Within r2SCAN, cubic MnPt6Cu (Fm-3m) is found to have a volume of 14.7 Å³/atom.
Within r2SCAN, SrAl(BO3)F2 (P-62c) is found to have a volume of 11.0 Å³/atom.
hexagonal Zr5Sn3O (P6_3/mcm) was studied in r2SCAN, where its phonon-limited resistivity at 300 K along the best direction in r2SCAN equals 36.90 μΩ cm.
Within r2SCAN, orthorhombic YPtGa (Pnma) is found to have a Fermi velocity of 4.78 10⁵ m/s.
Within Boltzmann equation in r²SCAN+rVV10, tetragonal BiOBr is found to have a share of the lattice thermal conductivity that is tunnelling between modes in r2SCAN with dispersion forces at 300 K of 3.36 %, a ratio of the lattice thermal conductivity in r2SCAN with dispersion forces at 300 K in the best direction to that in the worst of 5.11, a lattice thermal conductivity in r2SCAN with dispersion forces at 300 K in the worst direction of 0.96 W/(m K), a mean width of the phonons, as a share of their frequency, in r2SCAN with dispersion forces at 300 K of 3.2 % and a mean lattice thermal conductivity in r2SCAN (with dispersion forces for layers and chains) at 300 K of 3.57 W/(m K).
hexagonal Ba3BiBO3 (P6_3/mmc) was studied in r²SCAN+rVV10, where its net moment equals 0.00 μB/atom.
Within r²SCAN's bands fitted to HSE06's (with spin-orbit coupling), tetragonal AgZn2InTe4 (I-4) (temperature: 600, bands: hse06, carriers: electrons, doping: 19) is found to have a band gap of the bands used, in HSE06 with spin-orbit coupling of 1.09 eV.
orthorhombic MnNi4 (Cmmm) was studied in r2SCAN, where its largest atomic moment equals 3.54 μB, its magnetisation equals 1.33 T, its size of the spin polarisation at Fermi level equals 45 % and its lead of parallel spins over the best other order equals 32 meV per magnetic atom. Experiment gives Ni0.8Mn0.2 (alloy) an ordered moment of 0.98 μB (for Mn, 96 K, in 20 kOe field, neutron diffuse scattering) and a saturation moment per atom of 0.43 μB (96 K, at elevated temperature, not extrapolated to 0 K, magnetization).
Within r2SCAN, MgNi4Zn8 (I4/mmm) is found to have a mean ε2 of the transitions between bands from 800 to 2500 nm of 14.4, a mean absorption of a small sphere in water from 700 to 1350 nm of 5.2 μm² per μm³ and a mean absorption of a small sphere in water from 400 to 700 nm of 16.3 μm² per μm³.
tavorite-type V(PO4)F was studied in r²SCAN+rVV10, where its volume equals 11.3 Å³/atom.
the orthorhombic Mg5Cd6 (111) surface (Cmmm) was studied in r2SCAN, where its work function equals 3.89 eV.
Within r2SCAN, InSn2BrCl4 (I4/mcm) is found to have a net moment of 0.00 μB/atom.
Within HSE06, rhombohedral Dy9B5S21 (R3) (remark: 4f levels left out) is found to have a computed band gap of 2.34 eV.
Within r2SCAN, T′-La2PdO4 (I4/mmm) is found to have a net moment of 0.00 μB/atom.
Within r2SCAN, monoclinic ordered SnTe0.5S0.5 (P2_1/m) is found to have a bulk modulus of 25 GPa.
rhombohedral LaAgO2 (R-3m) was studied in an optimally tuned hybrid (PBE-based, with a spin-orbit correction), where its computed excess of the least direct gap over the band gap, by the optimally tuned hybrid equals 0.00 eV.
Within DD-r²SCANH with spin-orbit coupling, AgTa3O8 (P21/c) is found to have an excess of the least direct gap over the band gap by DD-r2SCANH of 0.09 eV.
Within phonons alone in PBEsol, with the spins held in order, at 300 K, orthorhombic Fe5Co6Si (Immm) is found to have a phonon-limited resistivity at 300 K of 5.56 μΩ cm and a phonon-limited mean free path of electrons at 300 K of 28.2 nm.
Within r²SCANh, 1:2 ordered perovskite Ba3MgNb2O9 is found to have a computed least direct gap of 4.35 eV, a computed band gap with spin-orbit coupling of 4.13 eV, a density of 6.22 g/cm³ and an energy above competing phases of -58 meV/atom. Measurements on it find a density of 6.211 g/cm³ (hexagonal perovskite, ceramic, X-ray density).
Within r2SCAN, the (10-10) surface of wurtzite InN (P63mc) is found to have a surface energy of 1.45 J/m2.
Within Boltzmann equation in r²SCAN, stannite Cu2HgGeS4 is found to have a mean lattice thermal conductivity at 300 K by the Boltzmann equation in r2SCAN of 1.91 W/(m K), a lattice thermal conductivity in its worst direction at 300 K by the Boltzmann equation in r2SCAN of 1.18 W/(m K), a ratio of the best direction's lattice thermal conductivity to the worst's at 300 K by the Boltzmann equation in r2SCAN of 1.94, a mean width of the phonons, as a share of their frequency, at 300 K by the Boltzmann equation in r2SCAN of 3.55 % and a share of the lattice thermal conductivity that is tunnelling between modes at 300 K by the Boltzmann equation in r2SCAN of 6.30 %.
monoclinic V3Ni7 (C2/m) was studied in r2SCAN, where its volume equals 11.1 Å³/atom.
tetragonal Y2MgPd2 (P4/mbm) was studied in r²SCAN, intrinsic part, bands filled at 300 K, where its spin Hall conductivity in r2SCAN equals 248 ħ/e S/cm.
Within r²SCAN+U with the gap of HSE06, with independent particles, Ruddlesden–Popper Sr3V2O7 is found to have a film's extinction coefficient k at 365 nm of 0.00 and a film's refractive index n at 365 nm of 2.45.
Within PBEsol, tetragonal SmCuSb2 (P4/nmm) is found to have a volume of 22.5 Å³/atom.
tetragonal MgGaCrO4 (P4_122) was studied in r²SCAN+U (remark: without scattering by spins), where its lattice thermal conductivity along a at 300 K by the Boltzmann equation in r2SCAN+U equals 48.00 W/(m K), its lattice thermal conductivity along b at 300 K by the Boltzmann equation in r2SCAN+U equals 48.00 W/(m K), its lattice thermal conductivity along c at 300 K by the Boltzmann equation in r2SCAN+U equals 48.52 W/(m K), its lattice thermal conductivity in its best direction at 300 K by the Boltzmann equation in r2SCAN+U equals 48.52 W/(m K) and its mean lattice thermal conductivity with one isotope of each element at 300 K by the Boltzmann equation in r2SCAN+U equals 49.20 W/(m K).
Within HSE06, tetragonal Ag2BeGeO4 (I-4) is found to have a lattice thermal conductivity in its best direction at 300 K by the Boltzmann equation in HSE06 of 2.41 W/(m K).
triclinic CaAsP2 (P-1) (temperature: 300) was studied in Boltzmann equation in r²SCAN (remark: without scattering by electrons), where its mean lattice thermal conductivity in r2SCAN at 300 K equals 4 W/(m K), its lattice thermal conductivity in its worst direction at 300 K by the Boltzmann equation in r2SCAN equals 2.75 W/(m K) and its ratio of the best direction's lattice thermal conductivity to the worst's at 300 K by the Boltzmann equation in r2SCAN equals 1.88.
Within PBEsol, with HSE06's band energies, Al2CS (I-42d) is found to have a weighted hole mobility, the mobility times the density-of-states mass to the power 3/2 of 160 cm²/(V s) and a hole mobility in the basal plane, where the crystal is tetragonal, trigonal or hexagonal of 60 cm²/(V s).
cubic AgGaAl4S8 (F-43m) was studied in r2SCAN, where its net moment equals 0.00 μB/atom.
tetragonal TcAlSi (I4mm) was studied in r²SCAN+rVV10, where its energy of formation equals -0.67 eV/atom.
Nb2CAs MAX phase (P63/mmc) was studied in r2SCAN, where its shear modulus equals 131 GPa and its Young's modulus equals 327 GPa.